First-principles data

Formula	Space group	System	Method	Remark	Result
clean (110) surface of molybdenum	-	surface Mo atom (bonded to 10 Mo, and to N of the adsorbate; 0.1 Å above the adsorbate-free surface's top heavy atom; one of 2 alike) beside the adsorbed product of the step SiMe3* → SiMe2* + Me* (earlier: SiMe3(NMe2) dissociates at its bond to NMe2), coverage 0.89 per nm²	r2SCAN+rVV10	the product may have lower forms	shortest Mo–Mo bond length 2.66 angstrom; largest bond length d(Mo–Mo) 3.24 angstrom; Mo–N bond length to the adsorbate 2.20 angstrom
InGaZnO<sub>4</sub>	P2/m	vacancy on the Zn sublattice complexed with a Hf atom occupying an In lattice site, Ga and Zn ordered in rows, charge 0, spin 1/2, on the In site with 6 O at a mean 2.19 Å, about C1 symmetry, nucleus: O with 1 Ga at 1.89 Å and 1 Zn at 1.99 Å, with the most spin	DD-PBE0 on HSE06 geometries	this charge is never the stable one	¹⁷O A<sub>iso</sub> -46.6 MHz; b(¹⁷O) in A∥ = a + 2b -128 MHz; ¹⁷O nuclear quadrupole coupling e²Qq/h -13.9 MHz; N↑ − N↓ in the atom's Voronoi cell 0.859 electrons
amorphous In-Ga-Zn oxide (In:Ga:Zn = 2:1:2)	-	O atom (bonded to 1 In and 2 Zn; to 1 In, 1 Ga and 2 Zn without the defect; 2.02 Å from the defect) at an O vacancy (charge +2; the missing O was bonded to 3 In and 1 Zn; nearest metals In at 2.1 Å, Zn at 2.1 Å, In at 2.3 Å, In at 2.7 Å and In at 3.3 Å)	DFT (r2SCAN)	not checked against measurements; a learned potential made the glass; without the cell's charged background, about 0.2 eV higher per unit of positive charge; with the core hole its sign may differ	initial-state oxygen 1s core-electron binding energy minus its mean value in the film without defects 0.21 eV; initial-state ΔBE(O 1s) vs. the same atom without the defect 0.09 eV
Cr3Si	Pm-3n	randomly placed Cr atoms on Si sites, 6.2 per 100 lattice sites, or 25% of the Si sites, atoms at rest, averaged over directions	PBEsol + Kubo-Greenwood	not checked against measurements	electrical resistivity in the T → 0 limit 75.9 μΩ-cm; specific residual resistivity of the defects ρ<sub>0</sub>/c 12 μΩ cm per % of sites
GaN	-	O atom occupying a N lattice site complexed with an As atom occupying a N lattice site, charge +1, atom: As with 4 Ga at 2.25 to 2.27 Å, part of the defect	HSE06 ΔSCF on r2SCAN geometries	such values missed their lab check	As 3d XPS chemical shift vs. As on the Ga site (q = +2) -4.68 eV
amorphous WO3 with 4.1 OH per nm² (a model of tungsten's native oxide)	-	inhibitor layer of pyridine (bound by pyridine + H* → C5H6N*), 1.46 nm² cell	rev-vdW-DF2//r2SCAN+rVV10	r2SCAN+rVV10 missed its lab check on layers' densities and losses; one more molecule would fit; one patch of a glass that a learned potential made; this layer may not form	differential adsorption reaction energy per molecule, 0.7 → 1.4 molecules/nm² (negative = exothermic) -1.01 eV; differential adsorption reaction energy per molecule, 1.4 → 2 molecules/nm² (negative = exothermic) -0.67 eV
amorphous indium zinc oxide with an atomic In:Zn ratio of 1:5	-	Zn atom (neighbours O at 1.92, 1.99 and 2.06 Å; nearest metal Zn at 2.99 Å; 1.9 Å from the defect) at an O vacancy (charge +1; the missing O was bonded to 4 Zn; nearest metals Zn at 1.8 Å, Zn at 1.9 Å, Zn at 2.0 Å, Zn at 2.5 Å and Zn at 3.2 Å)	DFT (r2SCAN)	not checked against measurements; a learned potential made the glass; the isotropic part lacks core polarization; this form is never the stable one in HSE06	A<sub>iso</sub>(⁶⁷Zn) 117 MHz; ⁶⁷Zn HFC tensor principal value of least magnitude 109 MHz; intermediate-magnitude ⁶⁷Zn A-tensor principal component 112 MHz; largest-magnitude ⁶⁷Zn A-tensor principal component 132 MHz
amorphous Ta3N5	-	one H2O molecule, at one cell's lowest site, centred 2.36 Å from the nearest atom of the undisturbed glass, closest contact H to N 1.85 Å, at rest	r2SCAN+rVV10	a learned potential made the glass; bonds of the glass change; for the intact gas, which may also react with the glass	net AIM charge on the molecule -0.04 e; maximum bond length in the molecule 0.999 angstrom; greatest distance moved by any atom of the glass 0.39 angstrom; host strain energy 0.59 eV
(-111)-oriented monoclinic HfO<sub>2</sub> after surface hydroxylation (2.3 × 10¹⁴ terminal and 2.3 × 10¹⁴ bridging OH groups/cm²)	-	C atom (in C9H17HfN2O3; bonded to H, 2 C and Hf; C-C 1.42 to 1.52 Å, C-Hf 2.43 Å; one of 2 alike) of the adsorbed product of the step O-Hf(C5H5)(NMe2)2* + O3 → O-Hf(NMe2)2(C5H5O3)* (earlier: HfCp(NMe2)3 binds at O-H and loses NMe2 as HNMe2), coverage 0.76 per nm²	PBEsol ΔSCF on r2SCAN+rVV10 geometries	not checked against measurements; the product may have lower forms	shift in carbon 1s binding energy from that of carbon bonded to H, 2 C and Hf in gaseous cyclopentadienyltris(dimethylamido)hafnium -1.09 eV
ZnO	-	vacancy on the O sublattice complexed with a Li atom occupying a Zn lattice site, charge -1, atom: Li with 3 O at 1.90 to 1.91 Å, part of the defect	HSE06 ΔSCF on r2SCAN geometries	such values missed their lab check, which had only other elements	Li 1s XPS chemical shift vs. Li on the Zn site (q = -1) 0.49 eV
3C polytype of SiC (F-43m) with arsenic substituting for 6.25% of the silicon at a dopant density of 3.0×10²¹ cm⁻³	-	periodic array of neutral dopants, at the undoped r2SCAN lattice, no spin-orbit coupling	TASK on r2SCAN geometries	not checked against measurements	free-electron-to-donor ratio n/N<sub>D</sub> 1
4H-SiC	-	O interstitial complexed with interstitial C, 4H polytype, charge -1, spin 1/2, about Cs symmetry, nucleus: O with 1 C at 1.42 Å and 3 Si at 1.93 to 1.94 Å, part of the defect, 2.22 Å from the atom with the most spin	DD-PBE0 on HSE06 geometries	-	¹⁷O A<sub>iso</sub> 1.73 MHz; b(¹⁷O) in A∥ = a + 2b -1.14 MHz; ¹⁷O nuclear quadrupole coupling e²Qq/h -8.30 MHz; N↑ − N↓ in the atom's Voronoi cell 0.005 electrons